DFT results

rhombohedral Mg2SSe(11-20) (R3m), film thickness 18.2 Å by HSE06@PBE => computed smallest direct gap 3.898 eV
LaYO3 (C2/m), (001) surface, 22.9 Å film by DFT-LDA => average nearest-neighbour interatomic distance 2.252 Å, z_max − z_min of the slab's atomic positions 21.74 Å, min. internuclear distance 2.194 Å
1T-NbS2 (P-3m1), Br substituting for S, under +1% of biaxial strain in the (0001) plane, 1 in 18 by LDA (VWN) => density of states N(E) averaged over approximately E_F ± 0.4 eV 0.403 states/eV per atom
cubic Br6CsRbSn(1 1 0) (F-43m), film thickness 15.7 Å by PBE+D3(BJ) (remark: doubtful: it includes the strain energy of another functional's geometry) => surface energy 0.2 J m⁻²